DFT results

trigonal magnesium orthosilicate (space group #164) by SevenNet-l3i5 (machine-learned potential) -> heat of formation -2.75 eV per atom [lab value: Mg2SiO4 (olivine, Pnma): formation enthalpy -2170.4 kJ/mol (298.15 K)]